Simulation summary

Task: estimate the r²SCAN ΔSCF on r²SCAN+rVV10 geometries result for a C atom (bonded to 3 H and C) of intact adsorbed EtCOOH on bare α-Al2O3 (0001) substrate (areal coverage of 0.73 per square nanometer) (remark: at best metastable, as a reacted form is lower).
Answer: core-level C 1s binding energy (from the vacuum level of the adsorbate-free surface, calibrated to one measured line) 290.83 eV